First-principles data

According to RPBE//rev-vdW-DF2, an adlayer of N(CH3)2 on Al/Cu-terminated θ-CuAl2(101) (1.41 nm² cell) (remark: not checked against measurements; the surface itself rearranges) has a Ē_f per adsorbate (θ = 5.0 nm⁻², zero of energy: CH₄(g), NH₃(g), H₂(g)) of 2.46 eV and a Ē_f per adsorbate (θ = 5.7 nm⁻², zero of energy: CH₄(g), NH₃(g), H₂(g)) of 2.78 eV.
According to rev-vdW-DF2, adsorbed layer of N atoms on Al/Ru-terminated RuAl(110) (surface cell area 1.01 nm²) (remark: not checked against measurements; the surface itself rearranges) has an adsorbate formation energy averaged over the layer, 11.8 nm⁻², with the chemical potential set by N₂(g) of -0.20 eV.
At the optB88-vdW//rev-vdW-DF2 level, atomic N adlayer on Rh(100) (surface cell area 1.16 nm²) (remark: the surface itself rearranges) shows an adsorbate formation energy averaged over the layer, 8.6 nm⁻², with the chemical potential set by N₂(g) of -0.20 eV, an adsorbate formation energy averaged over the layer, 10.3 nm⁻², with the chemical potential set by N₂(g) of 0.03 eV, an adsorbate formation energy averaged over the layer, 12.0 nm⁻², with the chemical potential set by N₂(g) of 0.21 eV and an adsorbate formation energy averaged over the layer, 13.8 nm⁻², with the chemical potential set by N₂(g) of 0.34 eV.
According to r²SCAN+rVV10//rev-vdW-DF2, CHC adlayer on Al-terminated D0_23 ZrAl₃(110) (surface cell area 1.47 nm²) (remark: not checked against measurements; the surface itself rearranges; may be far too high, as forms that rebuild the surface were set aside) has an adlayer formation energy per adsorbate at 12.2/nm², with gaseous CH₄ and H₂ as reference states of 4.04 eV.
According to optB88-vdW//rev-vdW-DF2, an adlayer of CH3C on Al-terminated Ni2Al3(10-11) (1.21 nm² cell) (remark: not checked against measurements; the surface itself rearranges) has an adlayer formation energy per adsorbate at 9.1/nm², with gaseous CH₄ and H₂ as reference states of 2.04 eV.